Computed values

- Sn₂PtTe₆ (tin platinum telluride) (space group No. 164), (101̄0) in-plane biaxial strain of -1.2%: rev-vdW-DF2 mean density of states in a window of roughly ±0.2 eV centred on EF 0.526 states/eV per atom, average in-plane normal stress (+ tensile, − compressive) -0.834 GPa
- WOBr₃ (space group No. 12): rev-vdW-DF2 V/N 25 Å3/atom